{"formula": "surface step CHCHCHCHC(C)O* + O* → CCHCHCHC(C)O* + OH* on the (211) face of iridium", "xc": "optB88-vdW//rev-vdW-DF2", "remark": "the same calculation in rev-vdW-DF2 missed its lab check; a much lower path may exist", "activation energy E_a (reference: reactants adsorbed separately) [eV]": 1.96}
{"formula": "formation of NH₂* and OH* from NH₃* and O* on the Si-terminated (011) facet of IrSi (unit cell with b < a < c)", "xc": "r2SCAN+rVV10//rev-vdW-DF2", "remark": "the same calculation in rev-vdW-DF2 missed its lab check; a lower minimum lies just before the saddle; the saddle is mainly another motion than the bond's breaking; the top lies below the separated reactants or products", "activation energy E_a (reference: reactants adsorbed separately) [eV]": -0.40}
{"formula": "the reaction HF* + O* → OH* + F* on W(110)", "xc": "r2SCAN+rVV10//rev-vdW-DF2", "remark": "the same calculation in rev-vdW-DF2 missed its lab check", "activation energy E_a (reference: reactants adsorbed separately) [eV]": 0.00}
{"formula": "reaction between adsorbed CpTiCl3 and adsorbed Al(CH₃)₂ to form adsorbed CpTiCl2 and Al(CH₃)₂Cl on γ-TiAl(110) with Al termination", "xc": "r2SCAN+rVV10//rev-vdW-DF2", "remark": "the same calculation in rev-vdW-DF2 missed its lab check; the energy of spin polarization is rev-vdW-DF2's; only an estimate, as no saddle converged; the slab's lower magnetic state isn't used; the top lies below the separated reactants or products", "activation energy E_a (reference: reactants adsorbed separately) [eV]": -0.07}
{"formula": "*H₂O + *Cl → *HCl + *OH over Mo/N-terminated β-phase Mo₂N(001)", "xc": "rev-vdW-DF2", "remark": "this method missed its lab check; a lower minimum lies just before the saddle", "activation energy E_a (reference: reactants adsorbed separately) [eV]": 1.33}
{"formula": "the reaction Rh(CH2CHCHCH2)(Cp)* + O* → Rh(CH2CHCCH2)(Cp)* + OH* on Rh(211)", "xc": "rev-vdW-DF2", "remark": "this method missed its lab check", "activation energy E_a (reference: reactants adsorbed separately) [eV]": 1.23}
{"formula": "the reaction cyclo[C(C(CH)(CH2))CCHC(CH2)CHCH]* + O* → cyclo[C(C(C)(CH2))CCHC(CH2)CHCH]* + OH* on Ru(10-15)", "xc": "RPBE//rev-vdW-DF2", "activation energy E_a (reference: reactants adsorbed separately) [eV]": 1.71}
{"formula": "the reaction cyclo[C(O)CH2CHCHCHCHCH2CH]* + O* → cyclo[C(O)CH2CHCHCHCHCHCH]* + OH* on Cu(111)", "xc": "r2SCAN+rVV10//rev-vdW-DF2", "remark": "the same calculation in rev-vdW-DF2 missed its lab check", "activation energy E_a (reference: reactants adsorbed separately) [eV]": 0.51}
{"formula": "Al(CH₃)₂ClI* + TaI₄* → Ta(CH₃)I₄* + Al(CH₃)ClI* on Al₃Ta(110) (Al termination)", "xc": "r2SCAN+rVV10//rev-vdW-DF2", "remark": "the same calculation in rev-vdW-DF2 missed its lab check; only an estimate, as no saddle converged", "activation energy E_a (reference: reactants adsorbed separately) [eV]": 1.93}
{"formula": "Mo(110) surface reaction step N(CH₃)₂(s) + NH₃(s) → HN(CH₃)₂(s) + NH₂(s), with (s) denoting an adsorbed surface species", "xc": "optB88-vdW//rev-vdW-DF2", "remark": "the same calculation in rev-vdW-DF2 missed its lab check", "activation energy E_a (reference: reactants adsorbed separately) [eV]": 0.78}
{"formula": "the reaction Al(CH3)3* + RuF5* → Al(CH3)3F* + RuF4* on Al-terminated RuAl(100)", "xc": "r2SCAN+rVV10//rev-vdW-DF2", "remark": "the same calculation in rev-vdW-DF2 missed its lab check; a lower minimum lies just before the saddle; DFT didn't follow the whole path", "activation energy E_a (reference: reactants adsorbed separately) [eV]": 0.26}
{"formula": "the reaction RuH* + H* → Ru* + H2* on Ru/Si-terminated CsCl-type RuSi(110)", "xc": "RPBE//rev-vdW-DF2", "remark": "a lower path, on which other bonds change too, may exist", "activation energy E_a (reference: reactants adsorbed separately) [eV]": 1.26}